Calculated properties

We ran PBEsol+DMFT on Zr3Fe2Ir (#123) and found that its largest long-lived d-shell local moment in the paramagnetic state is 0.562 μB and its largest unscreened (instantaneous) d-shell local moment is 1.764 μB.

We ran PBEsol+DMFT on the (010) surface of SrCuMnTe3 (P21/m) (4.1 Å film) and found that its largest long-lived d-shell local moment in the paramagnetic state is 4.059 μB and its largest unscreened (instantaneous) d-shell local moment is 4.144 μB.

We ran PBEsol+DMFT on LaCoIrGe2 (#119) and found that its largest long-lived d-shell local moment in the paramagnetic state is 0.277 μB, its largest unscreened (instantaneous) d-shell local moment is 1.447 μB and its quasiparticle mass enhancement is 1.281.

We ran PBEsol+DMFT on La2Co4Ge3P (P4mm) and found that its largest long-lived d-shell local moment in the paramagnetic state is 0.416 μB and its largest unscreened (instantaneous) d-shell local moment is 1.437 μB.

When a manganese dopant on a copper site in rhombohedral perovskite LaCuO3 (1 in 8) is calculated with PBEsol+DMFT, the largest long-lived d-shell local moment in the paramagnetic state is 2.996 μB and the largest unscreened (instantaneous) d-shell local moment is 3.210 μB.

When LaPd3S4 (#223) is calculated with PBEsol+DMFT, the largest long-lived d-shell local moment in the paramagnetic state is 0.073 μB and the largest unscreened (instantaneous) d-shell local moment is 0.833 μB.

We ran PBEsol+DMFT on Zn substituting for Al (site 1 of 2) in MnAl3 (I4/mmm) (1 in 27) and found that its largest long-lived d-shell local moment in the paramagnetic state is 1.698 μB and its largest unscreened (instantaneous) d-shell local moment is 2.397 μB.

When a neutral oxygen vacancy (site 1 of 3) in BaMnAs2O8 (#12) (36-atom cell) is calculated with PBEsol+DMFT (remark: not the ground state), the largest long-lived d-shell local moment in the paramagnetic state is 3.620 μB and the largest unscreened (instantaneous) d-shell local moment is 3.753 μB.

We ran PBEsol+DMFT on VMoP2 (#164) and found that its largest long-lived d-shell local moment in the paramagnetic state is 0.148 μB, its largest unscreened (instantaneous) d-shell local moment is 1.843 μB and its quasiparticle mass enhancement is 1.192.

When Ti3Co3NiPtAl2 (#8) is calculated with PBEsol+DMFT, the largest long-lived d-shell local moment in the paramagnetic state is 0.591 μB, the largest unscreened (instantaneous) d-shell local moment is 1.602 μB and the quasiparticle mass enhancement is 1.622.

When Co4NiVS8 (#160) is calculated with PBEsol+DMFT, the largest long-lived d-shell local moment in the paramagnetic state is 0.974 μB and the largest unscreened (instantaneous) d-shell local moment is 1.773 μB.

We ran PBEsol+DMFT on Ti8Ir2Ga (C2/m) and found that its largest long-lived d-shell local moment in the paramagnetic state is 0.218 μB, its largest unscreened (instantaneous) d-shell local moment is 1.657 μB and its quasiparticle mass enhancement is 1.213.